- RbSbF6 (R-3), +2.4% biaxial strain in the (10-10) plane: DFT (PBEsol) average electron effective mass 0.87 m₀